According to r²SCAN, BaSr2Sn6 (P6/mmm) has a permittivity at 633 nm (ε1) of -8.9 and a permittivity at 633 nm (ε2) of 21.
At the r²SCAN level, ScMg2Rh (No. 139) shows a permittivity at 633 nm (ε1) of -7.7 and a permittivity at 633 nm (ε2) of 13.
According to r²SCAN, Pt6Cu5Si (No. 71) has a permittivity at 633 nm (ε1) of -4.1 and a permittivity at 633 nm (ε2) of 21.
At the r²SCAN level, Ca4Cu3Ga (Pmm2) shows a permittivity at 633 nm (ε1) of -9.0 and a permittivity at 633 nm (ε2) of 8.6.
At the r²SCAN level, BiSc6Se3S2 (C2/m) shows a permittivity at 633 nm (ε1) of -1.2 and a permittivity at 633 nm (ε2) of 6.6.
At the r²SCAN level, MnFe2Ru (No. 139) shows a permittivity at 633 nm (ε1) of 12 and a permittivity at 633 nm (ε2) of 35.
At the r²SCAN level, TbCr2Si2 (No. 139) shows a permittivity at 633 nm (ε1) of 15 and a permittivity at 633 nm (ε2) of 27.
At the r²SCAN level, Ba2SrCaPt (No. 123) shows a permittivity at 633 nm (ε1) of -6.2 and a permittivity at 633 nm (ε2) of 9.0.